Crystal & Symmetry & Theory & Formation energy [eV per atom] \\
\hline
triclinic Ba₃Cr₄(AsP₃O₁₂)(PO₄)₅ & P1 & r²SCAN+U & -2.54 \\
rhombohedral Sc₂SbI₂ & R-3m & r²SCAN+rVV10 & -1.29 \\
KRhSn & P4/nmm & DFT-r2SCAN & -0.38 \\
C14 YRu₂ & - & r²SCAN+rVV10 & -0.30 \\
PbCu2SiS4 & P3221 & DFT-r2SCAN & -0.58 \\
delafossite AgScO₂ & R-3m & DFT-r2SCAN & -2.50 \\
cubic IrAsSe & P2₁3 & r²SCAN+rVV10 & -0.62 \\
tetragonal PbThV₂O₈ & I-4m2 & DFT-r2SCAN & -2.83 \\
orthorhombic Sc₃TaO₇ & Cmcm & DFT-HSE06 & -3.36 \\
monoclinic Sr₃Zn₂Sb₄ & C2/m & DFT-r2SCAN & -0.86 \\
hexagonal RaCu & P6₃/mmc & r²SCAN+rVV10 & 0.05 \\
Cs3Ta(O2)4 & I-42m & DFT-r2SCAN & -1.57 \\
rhombohedral Ba₃Mo₂O₉ & R-3c & DFT-r2SCAN & -2.79 \\
Tb3GaTe2 & C2/m & r²SCAN+rVV10 & -1.35 \\
Ba2ZnGe2O7 & P-421m & DFT-HSE06 & -2.26 \\
tetragonal Zr₂TcIn & P4/mmm & DFT-r2SCAN & -0.46 \\